Computed values

crystal  case  functional  remark  result
an isolated pair of neutral Nb and Lu atoms  lowest electronic state found, relative to the separate atoms  scalar-relativistic Hartree-Fock  not checked against measurements  potential energy of interaction with the atoms 0.35 Å apart 9790.1 eV; potential energy of interaction with the atoms 0.4 Å apart 6708.3 eV; potential energy of interaction with the atoms 0.45 Å apart 4717.0 eV; potential energy of interaction with the atoms 0.5 Å apart 3335.3 eV; potential energy of interaction with the atoms 0.6 Å apart 1733.5 eV; potential energy of interaction with the atoms 0.7 Å apart 979.6 eV
isolated system of one neutral chlorine atom and one neutral xenon atom  ΔE = E_pair − ΣE_atom, lowest electronic state identified  scalar-relativistic ωB97M-V  not checked against measurements  potential energy of interaction with the atoms 1.2 Å apart 85.01 eV; potential energy of interaction with the atoms 1.3 Å apart 58.00 eV; potential energy of interaction with the atoms 1.4 Å apart 39.57 eV; potential energy of interaction with the atoms 1.5 Å apart 27.17 eV; potential energy of interaction with the atoms 1.6 Å apart 18.84 eV; potential energy of interaction with the atoms 1.8 Å apart 9.069 eV
isolated system of one neutral zinc atom and one neutral krypton atom  ΔE = E_pair − ΣE_atom, lowest electronic state identified  scalar-relativistic LDA  not checked against measurements  potential energy of interaction with the atoms 1.2 Å apart 50.26 eV; potential energy of interaction with the atoms 1.3 Å apart 33.54 eV; potential energy of interaction with the atoms 1.4 Å apart 22.56 eV; potential energy of interaction with the atoms 1.5 Å apart 15.30 eV; potential energy of interaction with the atoms 1.6 Å apart 10.48 eV; potential energy of interaction with the atoms 1.8 Å apart 5.091 eV
isolated system of one neutral molybdenum atom and one neutral technetium atom  ΔE = E_pair − ΣE_atom, lowest electronic state identified  scalar-relativistic MP2  not checked against measurements; far from CCSD(T), as second order isn't enough  potential energy of interaction with the atoms 1.4 Å apart 13.23 eV; potential energy of interaction with the atoms 1.5 Å apart 2.487 eV; potential energy of interaction with the atoms 2 Å apart -7.232 eV
isolated system of one neutral hafnium atom and one neutral rhenium atom  ΔE = E_pair − ΣE_atom, lowest electronic state identified  scalar-relativistic ωB97M-V  not checked against measurements; lacks spin-orbit coupling, which matters here  potential energy of interaction with the atoms 1.1 Å apart 155.1 eV; potential energy of interaction with the atoms 1.2 Å apart 92.67 eV; potential energy of interaction with the atoms 1.3 Å apart 54.72 eV; potential energy of interaction with the atoms 1.4 Å apart 31.48 eV; potential energy of interaction with the atoms 1.5 Å apart 17.39 eV; potential energy of interaction with the atoms 1.6 Å apart 9.059 eV
an isolated pair of neutral Te and Ta atoms  lowest electronic state found, relative to the separate atoms  scalar-relativistic Hartree-Fock  not checked against measurements  potential energy of interaction with the atoms 0.9 Å apart 466.3 eV; potential energy of interaction with the atoms 1 Å apart 300.2 eV
isolated system of one neutral gallium atom and one neutral tungsten atom  ΔE = E_pair − ΣE_atom, lowest electronic state identified  scalar-relativistic r2SCAN  not checked against measurements; lacks spin-orbit coupling, which matters here  potential energy of interaction with the atoms 1 Å apart 170.0 eV; potential energy of interaction with the atoms 1.1 Å apart 107.3 eV; potential energy of interaction with the atoms 1.2 Å apart 68.11 eV; potential energy of interaction with the atoms 1.3 Å apart 43.51 eV; potential energy of interaction with the atoms 1.4 Å apart 27.85 eV; potential energy of interaction with the atoms 1.5 Å apart 17.74 eV
an isolated pair of neutral Li and Ne atoms  lowest electronic state found, relative to the separate atoms  scalar-relativistic LDA  not checked against measurements  potential energy of interaction with the atoms 2 Å apart 0.073 eV; potential energy of interaction with the atoms 2.2 Å apart 0.041 eV; potential energy of interaction with the atoms 2.4 Å apart 0.021 eV; potential energy of interaction with the atoms 2.6 Å apart 0.006 eV; potential energy of interaction with the atoms 2.8 Å apart -0.006 eV
isolated system of one neutral oxygen atom and one neutral indium atom  ΔE = E_pair − ΣE_atom, lowest electronic state identified  scalar-relativistic r2SCAN  not checked against measurements  potential energy of interaction with the atoms 1.8 Å apart -3.641 eV
isolated system of one neutral xenon atom and one neutral barium atom  ΔE = E_pair − ΣE_atom, lowest electronic state identified  scalar-relativistic LDA  not checked against measurements  potential energy of interaction with the atoms 3.75 Å apart -0.009 eV; potential energy of interaction with the atoms 4 Å apart -0.037 eV; potential energy of interaction with the atoms 4.4 Å apart -0.056 eV
an isolated pair of neutral N and Ne atoms  lowest electronic state found, relative to the separate atoms  scalar-relativistic MP2  not checked against measurements  potential energy of interaction with the atoms 2.2 Å apart 0.274 eV; potential energy of interaction with the atoms 2.4 Å apart 0.116 eV; potential energy of interaction with the atoms 2.6 Å apart 0.046 eV
isolated system of one neutral neon atom and one neutral yttrium atom  ΔE = E_pair − ΣE_atom, lowest electronic state identified  scalar-relativistic MP2  not checked against measurements; less sure, as one determinant describes the pair poorly  potential energy of interaction with the atoms 0.9 Å apart 103.8 eV; potential energy of interaction with the atoms 1 Å apart 68.40 eV
isolated system of one neutral iridium atom and one neutral platinum atom  ΔE = E_pair − ΣE_atom, lowest electronic state identified  scalar-relativistic LDA  not checked against measurements  potential energy of interaction with the atoms 0.45 Å apart 7849.0 eV; potential energy of interaction with the atoms 0.5 Å apart 5463.7 eV; potential energy of interaction with the atoms 0.6 Å apart 2793.7 eV; potential energy of interaction with the atoms 0.7 Å apart 1541.7 eV; potential energy of interaction with the atoms 0.8 Å apart 885.3 eV; potential energy of interaction with the atoms 0.9 Å apart 521.7 eV
isolated system of one neutral arsenic atom and one neutral bismuth atom  ΔE = E_pair − ΣE_atom, lowest electronic state identified  scalar-relativistic CCSD(T)  not checked against measurements; lacks spin-orbit coupling, which matters here  potential energy of interaction with the atoms 1.1 Å apart 150.5 eV; potential energy of interaction with the atoms 1.2 Å apart 96.78 eV; potential energy of interaction with the atoms 1.3 Å apart 62.81 eV; potential energy of interaction with the atoms 1.4 Å apart 40.69 eV; potential energy of interaction with the atoms 1.5 Å apart 25.93 eV; potential energy of interaction with the atoms 1.6 Å apart 15.94 eV
isolated system of one neutral cadmium atom and one neutral cesium atom  ΔE = E_pair − ΣE_atom, lowest electronic state identified  scalar-relativistic Hartree-Fock  not checked against measurements  potential energy of interaction with the atoms 0.8 Å apart 757.8 eV; potential energy of interaction with the atoms 0.9 Å apart 484.1 eV; potential energy of interaction with the atoms 1 Å apart 308.4 eV; potential energy of interaction with the atoms 1.1 Å apart 199.0 eV; potential energy of interaction with the atoms 1.2 Å apart 131.4 eV; potential energy of interaction with the atoms 1.3 Å apart 89.10 eV
isolated Mo⁰–Mo⁰ atom pair  ΔE = E_pair − ΣE_atom, lowest electronic state identified  scalar-relativistic MP2  not checked against measurements; far from CCSD(T), as second order isn't enough  potential energy of interaction with the atoms 2 Å apart -9.166 eV